Calculated properties

compound, case, theory, d_min(W–W) [angstrom], length of the longest tungsten–tungsten bond [angstrom], shortest surface–adsorbate W–C distance [angstrom], d_max(W–C) to the adsorbate [angstrom]
bare W(110) surface, "surface W atom (bonded to 10 W, and to 2 C of the adsorbate; 0.1 Å above the adsorbate-free surface's top heavy atom; one of 2 alike) beside intact adsorbed aniline, surface coverage 0.88 nm⁻²", r2SCAN+rVV10, 2.72, 3.22, 2.19, 2.57